Simulation summary

formula	case	method	remark	result
gas-phase ligand exchange between Rh(CH2CHCH2)3 and SiH(CH3)3 to form RhH(CH2CHCH2)2 and Si(CH2CHCH2)(CH3)3	-	transition-state theory with Eckart tunneling on ωB97M-V//ωB97X-D3(BJ)	not checked against measurements	log10(k∞/cm³ molecule⁻¹ s⁻¹) at 100 °C -33.3; log10(k∞/cm³ molecule⁻¹ s⁻¹) at 200 °C -29.6; log10(k∞/cm³ molecule⁻¹ s⁻¹) at 300 °C -27.2; log10(k∞/cm³ molecule⁻¹ s⁻¹) at 400 °C -25.4
a-InGaZnO4 at a low density of 4.75 g/cm³	In atom (bonded to 6 O at 2.10 to 2.25 Å), quenched, defect-free, sample ID 6	r2SCAN with semicore states	such values missed their lab check, which had only other elements; a learned potential made the glass	QCC C_Q for In-115 -163 MHz
fluorinated monoclinic HfO2(001), with 7.6 bridging F per nm²	recoil ejection of F from the surface, kick along the outward normal to the F atom, which has 2 F-Hf bonds to the surface and is outermost, 1.06 nm² cell at 0 K, one trajectory after a recoil of 8.735 eV	r2SCAN molecular dynamics	the fragment may still share charge with the slab where its flight was stopped	elevation of F relative to its starting height at an elapsed time of 5.84 fs 0.54 Å; elevation of F relative to its starting height at an elapsed time of 12.28 fs 1.07 Å; elevation of F relative to its starting height at an elapsed time of 18.36 fs 1.52 Å; elevation of F relative to its starting height at an elapsed time of 26.66 fs 2.05 Å; elevation of F relative to its starting height at an elapsed time of 36.08 fs 2.58 Å; elevation of F relative to its starting height at an elapsed time of 44.72 fs 3.02 Å
conversion of Al(N(CH3)2)2* and TiCl4* to Al(N(CH3)2)2Cl* and TiCl3* on aluminum-terminated γ-TiAl(110)	-	r2SCAN+rVV10//rev-vdW-DF2	the same calculation in rev-vdW-DF2 missed its lab check; the energy of spin polarization is rev-vdW-DF2's; the program warned about an electronic state; close to its periodic image, so may depend on the cell's size; a lower minimum lies just before the saddle; the slab's lower magnetic state isn't used	activation energy relative to the separately adsorbed reactants 0.52 eV
Si52N56H16 supercell representing Si-rich amorphous SiN:H with 13 at% H	reaction Si-Si + HF → Si-F + H-Si of one molecule with one Si-Si bond, at one 2.34 Å bond picked as typical, with the attacked Si bonded to 3 N and 1 Si, and the leaving Si to 3 N and 1 Si at angles of 94°, 101° and 129° to the bond, before the molecule comes	r2SCAN+rVV10	the glass is a bond-switching model	q_Bader(attacked Si) 2.44 e; net Bader charge on the departing Si 2.29 e
polar orthorhombic (Pca21) HfO2 with Mg on 3.12% of the cation sites and compensating vacancies on 1.56% of the O sites	(111) film at +3% biaxial strain, one quasi-random Hf31MgO63 cell, uniform polarization reversal with the polar and spacer layers swapping roles	r2SCAN	not checked against measurements	energy difference between the reversed and initial states at fixed dopant positions 7.9 meV per formula unit; switched charge density along c divided by two (Ps) 37.9 μC cm⁻²
freestanding (101)-oriented tetragonal HfO2 (P42/nmc) thin film with a thickness of 6 cation layers	indexed using lattice constants 3.6 × 3.6 × 5.2 Å, uncoated, 1 V_O and 2 Hf-site Lu per lateral cell of 45 Å², dopants confined to the second cation plane from the top	r2SCAN on r2SCAN+rVV10 geometries	not checked against measurements; the doped film is only metastable	solution energy (taking up bixbyite Lu2O3 and giving off monoclinic HfO2) -0.601 eV per Lu; change in E_vac(dopant side) − E_vac(far side) due to doping -1.02 eV
the gas-phase silylation Ru(Me-amd)2(CO)2 + SiH4 → Ru(Me-amd)(SiH3)(CO)2 + HMe-amd	HMe-amd: N,N'-dimethylacetamidine, Me-amd: N,N'-dimethylacetamidinate	ωB97M-V//ωB97X-D3(BJ)	not checked against measurements	activation enthalpy at 298 K relative to the separated reactants on the singlet surface 53.8 kJ/mol
the reaction TiI2* → TiI* + I* on Al-terminated Al3Ti(110)	-	rev-vdW-DF2	the program warned about an electronic state	breaking Ti-I bond distance at the TS 4.71 Å; TS imaginary mode frequency with a frozen slab (absolute value) 19 cm⁻¹; q_Bader(ads) at the TS -0.51 e; ZPE(TS) − ZPE(reactant state) -0.01 eV
CH3-terminated amorphous SiO2 (4.1 Si-CH3 nm⁻²)	Co atom (in a molecule with no bond to the surface; bonded to 5 C and Co; one of 2 alike) of intact adsorbed dicobalt hexacarbonyl tert-butylacetylene, 0.69 nm⁻² coverage	PBEsol ΔSCF on r2SCAN+rVV10 geometries	its lab check passed, but had no case like this; one small patch, and a learned potential made the glass; its calibration, in a metal, may not carry over; less sure for a transition metal in a compound	Co 2p3/2 core-level binding energy (CLBE, from the surface's pre-adsorption vacuum level, aligned to one measured peak) 785.88 eV
gas-phase dissociation AlF3(NCMe) → AlF2(NCMe) + F	NCMe: acetonitrile	ωB97M-V//ωB97X-D3(BJ)	not checked against measurements	bond dissociation energy (BDE) at 0 K 7.22 eV
Si(CH3)2(OC(CH3)(CHC(CH3)(O)))* → acac* + Si(CH3)2* on Mo(110)	acac: acetylacetonate	rev-vdW-DF2	this method missed its lab check	barrier height from the adsorbed reactant to the transition state 0.10 eV
a single Ru adatom at an A step (with a square microfacet), with Zn in every third site of its edge, of Ru(0001)	-	transition-state theory on RPBE with PBEsol's prefactor	the same calculation in r2SCAN+rVV10 missed its lab check on barriers; the adatom is metastable, as it's lower once it enters or rearranges the surface; the added element's arrangement is assumed	terrace diffusion hop rate per path at 25 °C 0.098 s⁻¹; terrace diffusion hop rate per path at 100 °C 51 s⁻¹; terrace diffusion hop rate per path at 250 °C 64000 s⁻¹; terrace diffusion hop rate per path at 400 °C 3.4e+06 s⁻¹
the gas-phase reaction RuF5 → RuF4 + F	-	rev-vdW-DF2//PBE0-D3(BJ)	not checked against measurements	reaction enthalpy at 298 K 335.3 kJ/mol
β-Si3N4(0001) surface with 6.0 NH2 and 6.0 NH groups per nm²	N atom (in H6HfN3; bonded to 2 H and Hf; accepting an H bond from N; one of 3 alike) of the adsorbed product of the step N-Hf(NH2)2(NEtMe)* + NH3 → N-Hf(NH2)3* + HNEtMe (earlier: Hf(NEtMe)4 binds at N-H and loses NEtMe as HNEtMe, then NH3 replaces the grafted group's NEtMe with NH2, releasing HNEtMe (twice)), 0.67 nm⁻² coverage	PBEsol ΔSCF on r2SCAN+rVV10 geometries	its lab check passed, but had no case like this; the product may have lower forms	N 1s core-level binding energy (CLBE, from the surface's pre-adsorption vacuum level, aligned to one measured peak) 401.37 eV; N 1s BE shift from the substrate signal 0.82 eV
bare Cu(111)	RuO4 adsorbed on a full inhibitor layer of 1,2,4-triazole (bound by triazole → C2H2N3* + ½ H2; 5.4 per nm²), less one molecule per cell,, 1.48 nm² cell	optB88-vdW//r2SCAN+rVV10	not checked against measurements; the inhibitors move aside, over an unknown barrier	energy of molecular adsorption, with negative values meaning bound -2.47 eV